{"compound": "K2NiF4-type Rb2MgF4", "space_group": "I4/mmm", "method": "HSE06 hybrid DFT", "computed bandgap energy [eV]": 8.74}